DFT results

Y3PSb2 [#164] (-0.75% biaxial strain in the (0001) plane) was studied in LAK, where its calculated energy band gap equals 0.00 eV.
Within r2SCAN, FeRhPd2 [P4/mmm] (on the lattice of FeRhNi2) is found to have an average DOS within approximately ±0.2 eV of the Fermi level of 0.589 states/eV per atom, an avg. Fermi velocity v_F of 4.763 10⁵ m/s, a spin polarization near E_F of 1.57 %, a G_VRH of 161.6 GPa, a VRH-averaged elastic modulus E of 433.5 GPa and a single-crystal elastic constant C11 of 576.4 GPa.
ordered ZrSnS3.5Se0.5 [#156] was studied in r2SCAN+D3(BJ), where its density equals 4.303 g cm⁻³, its average nearest-neighbour interatomic distance equals 2.580 Å, its lattice parameter along the a axis equals 3.686 Å, its c-axis lattice parameter equals 23.73 Å and its mean bond length between the Zr site and its 6 nearest neighbours equals 2.566 Å.
Within r2SCAN, Cu3AsSe4 [#6] is found to have a density of 5.566 g cm⁻³, an average nearest-neighbour interatomic distance of 2.384 Å, a lattice parameter along the a axis of 6.450 Å, a lattice parameter b of 4.074 Å, a c-axis lattice parameter of 6.602 Å and an angle between the a and c axes of the conventional cell of 90.65 degrees. Measurements on Cu3AsSe4 (I-42m) find a density of 5.61 g/cm³.
Within HSE06, Cu2MnHfS4 [I-42m] is found to have a d_max from Hf to its first coordination shell of 2.405 Å.
Within PET-MAD-S 1.6 (machine-learned potential), PtSeS [P2/m] (P2/m order with 58% unlike pairs) (remark: doubtful: it includes the strain energy of another functional's geometry) is found to have an E_form of -0.46 eV per atom.
VW3O8 [Immm] (-2.4% uniaxial strain along [001]) was studied in HSE06, where its net magnetization equals 0.08 μB/atom.
Within rVV10, Nb2VReS8 [Imm2] (remark: without LO-TO splitting) is found to have an ω_max(Γ) of 421 cm⁻¹.
Within r2SCAN, Pd6AuAg [P4/mmm] (on the lattice of Pd6AuCu) is found to have an average nearest-neighbour interatomic distance of 2.753 Å and a mean bond length between the Ag site and its 12 nearest neighbours of 2.754 Å.
Pb3Sn2Se2Te3 [#166] was studied in PBEsol, where its E_form equals -0.40 eV per atom.
Ga3LaMg4 [#123] was studied in HSE06, where its lowest zone-center optical phonon frequency (negative if imaginary) equals 79.65 cm⁻¹.
Within LDA, HfAgScS4 [#74] (remark: doubtful: it includes the strain energy of another functional's geometry) is found to have an E_form of -1.50 eV per atom.